DFT results

Ru(0001) with a quarter monolayer of atomic oxygen adsorbed at hcp hollows in a (2×2) arrangement, surface O atom (bonded to 3 Ru, and to Mo of the adsorbate; 0.4 Å above the adsorbate-free surface's top heavy atom) beside the adsorbed product of the step MoO2Cl2 → MoO2Cl* + Cl*, surface concentration Γ = 0.99 nm⁻² by r2SCAN+rVV10 (remark: the product may have lower forms) → shortest O–Ru bond 2.09 Å, longest O-Ru bond distance 2.44 Å, distance from surface O to the bonded Mo atom of the adsorbate 1.92 Å